Computed values

HSE06 on r2SCAN geometries gives an H atom (of a hydroxyl; nearest O at 0.984 and 1.83 Å; its O has Ga at 1.89 Å (which has 4 O), In at 2.25 Å (6 O)) at interstitial H (charge -1; as a hydroxyl; nearest metals Ga at 2.5 Å, In at 2.7 Å, In at 2.9 Å, In at 2.9 Å and Zn at 3.0 Å) in amorphous InGaZnO4 (remark: such values missed their lab check, which had only other elements; a learned potential made the glass; it may ionize in a larger cell; metals trap two of the electrons, and in HSE06 such forms are almost never as stable as charge +1; includes a lasting rearrangement of the glass) a quadrupole coupling C_Q of ²H of 0.233 MHz and a field-gradient asymmetry η of 0.05.